Calculated properties

* NaNiTi2O6 (space group C222): PBE+U volume per atom 17.9 A^3/atom